Simulation summary

[r2SCAN] Nd3SbO7 [Cmcm]: electron effective mass along a = 0.58 m₀, electron m* (∥ c) = 0.59 m₀, electron effective mass along b = 0.60 m₀
[r2SCAN+rVV10] PuLaLi2Se4 [P2/m]: electron effective mass along b = 7.2 m₀, m_e* at 11° from [10−1] = 17 m₀
[r2SCAN+rVV10] C4H10Cl2NOP [P21/c]: electron m* (∥ c) = 9.0 m₀, electron effective mass along b = 24 m₀
[r2SCAN+U] SnCrSbO6 [P42nm]: m_e* in the ab plane = 0.36 m₀, electron m* (∥ c) = 0.34 m₀
[r2SCAN] RbCs2SiF7 [Cmmm]: electron effective mass along b = 0.46 m₀, electron effective mass along a = 0.48 m₀, electron m* (∥ c) = 0.50 m₀
[r2SCAN] AgLiCs2F4 [I-4]: m_e* in the ab plane = 0.64 m₀, electron m* (∥ c) = 0.56 m₀
[r2SCAN] Ti3CrNa4S8 [R3m]: m_e* in the ab plane = 0.68 m₀, electron m* (∥ c) = 2.3 m₀
[r2SCAN+rVV10] C16H15FN2Pd [C2/c]: conduction-band effective mass 9° off the bc-plane normal = 8.2 m₀, effective electron mass at 9° to the c direction = 11 m₀, electron effective mass along b = 12 m₀
[r2SCAN] MgP2 [P21/c]: effective electron mass at 2° to the c direction = 0.23 m₀, conduction-band effective mass 2° off the bc-plane normal = 0.76 m₀, electron effective mass along b = 0.79 m₀
[r2SCAN] La3CmO7 [Cmcm]: electron effective mass along a = 3.5 m₀, electron effective mass along b = 4.9 m₀, electron m* (∥ c) = 5.8 m₀
[r2SCAN+rVV10] YCe2Tl3Se6 [C2/m]: conduction-band effective mass 4° off the bc-plane normal = 11 m₀, electron effective mass along b = 14 m₀, effective electron mass at 4° to the c direction = 15 m₀
[r2SCAN+U] Li4NiMn3P4O16 [Pm]: electron effective mass along b = 3.1 m₀
[r2SCAN] Mn2CaP2 [I4/mmm]: m_e* in the ab plane = 1.2 m₀, electron m* (∥ c) = 0.61 m₀
[r2SCAN] BiLiGe2O6 [C2/c]: effective electron mass at 5° to the c direction = 0.63 m₀, electron effective mass along b = 0.85 m₀, conduction-band effective mass 5° off the bc-plane normal = 4.0 m₀
[r2SCAN+rVV10] Na5AgAs2 [P63/mmc]: m_e* in the ab plane = 0.26 m₀, electron m* (∥ c) = 0.17 m₀
[r2SCAN+U+rVV10] RbGeVI6 [P312]: m_e* in the ab plane = 7.8 m₀, electron m* (∥ c) = 23 m₀
[r2SCAN+rVV10] CsO8 [Immm]: electron effective mass along b = 4.4 m₀, electron effective mass along a = 5.7 m₀, electron m* (∥ c) = 6.0 m₀
[r2SCAN] Sr2CuO5C [I4/m]: m_e* in the ab plane = 0.74 m₀, electron m* (∥ c) = 8.7 m₀
[r2SCAN] KZn2(BO3)Br2 [R32]: m_e* in the ab plane = 0.47 m₀, electron m* (∥ c) = 0.43 m₀
[r2SCAN+U] Mo2NiTlO8 [P-3m1]: m_e* in the ab plane = 14 m₀, electron m* (∥ c) = 2.8 m₀
[r2SCAN+U] RhCoCa3O6 [C2/c]: m_e* at 9° from [10−1] = 5.2 m₀, m_e* (26° from c*) = 6.7 m₀
[r2SCAN+U] FeNiGdBaO5 [P4mm]: m_e* in the ab plane = 1.3 m₀, electron m* (∥ c) = 0.73 m₀
[r2SCAN] HfGd2O5 [Cmcm]: electron m* (∥ c) = 0.54 m₀, electron effective mass along b = 0.63 m₀, electron effective mass along a = 0.67 m₀
[r2SCAN] YbBO3 [R-3c]: m_e* in the ab plane = 23 m₀, electron m* (∥ c) = 21 m₀
[r2SCAN+U+rVV10] PbMnSn2Cl8 [P-1]: m_e* at 10° from [111] = 0.93 m₀, m_e* at 2° from [01−1] = 2.0 m₀, m_e* at 27° from [1−10] = 3.4 m₀
[r2SCAN+U+rVV10] MoOSeCl7 [P-1]: m_e* at 20° from [10−1] = 8.3 m₀, electron effective mass at 7° from the b axis = 17 m₀, m_e* at 9° from [101] = 22 m₀
[r2SCAN+U] PuFeSr2O6 [P21/c]: m_e* at 15° from [10−1] = 44 m₀
[r2SCAN+rVV10] HgLiRbSe2 [I-4m2]: m_e* in the ab plane = 0.19 m₀, electron m* (∥ c) = 0.15 m₀
[r2SCAN+U] Mn3O2(BO3) [Pbam]: electron m* (∥ c) = 0.69 m₀, electron effective mass along a = 5.9 m₀, electron effective mass along b = 14 m₀
[r2SCAN] CaRuBO5 [C2/c]: electron m* (∥ c) = 0.46 m₀, effective mass of electrons normal to the (100) plane = 3.7 m₀, electron effective mass along b = 5.9 m₀
[r2SCAN+U] CoHg2KO4 [I222]: electron effective mass along a = 0.54 m₀, electron effective mass along b = 1.0 m₀, electron m* (∥ c) = 1.1 m₀
[r2SCAN+rVV10] HgCuCs2Br6 [I4/mmm]: m_e* in the ab plane = 2.6 m₀, electron m* (∥ c) = 2.6 m₀